First-principles data

DFT-PBEsol gives Ti2NbMoC3 (Cm) a volumetric mass density of 6.661 g/cm3, a mean NN distance of 2.096 angstrom, a lattice parameter along the a axis of 10.02 angstrom, a b-axis lattice constant of 3.061 angstrom, a unit-cell edge length c of 5.296 angstrom and a β angle of the conventional unit cell of 100.4 °.